{"compound": "Al6 Ca1 Cu6", "space_group": "C2/m", "method": "HSE06 hybrid DFT", "density of states within about 0.4 eV of the Fermi energy [states/eV per atom]": 0.224}
{"compound": "C2 Ge2 Si3", "space_group": "Cm", "system": "neutral C antisite on the Ge site (CGe) (site 1 of 4), cell size N_atoms = 42", "method": "rMS-RPBEl", "density of states within about 0.4 eV of the Fermi energy [states/eV per atom]": 0.114}